Calculated properties

Task: estimate the optB88-vdW result for the (100) surface of ZrPd2Al5 [I4/mmm] (10.2 Å film).
Answer: work function 4.35 eV

Q: What does rev-vdW-DF2 give for a thin (110)-oriented layer of Ca5Zn4Ge (approximately 10 Å thick, indexed in the ordered unit cell, with Li on the outermost Ca sites)?
A: The work function is 3.41 eV.

Q: What does r2SCAN give for the (010) RuBiAs surface [No. 14] (6.4 Å slab)?
A: The work function is 4.42 eV.

Task: estimate the r2SCAN result for a thin (110)-oriented layer of Mg2ZrTi (thickness ≈ 8 Å, Ag substituted for the outermost Mg) (remark: doubtful: the cells may be in different spin or electronic states, so their differences needn't come from the stated change).
Answer: work function 3.52 eV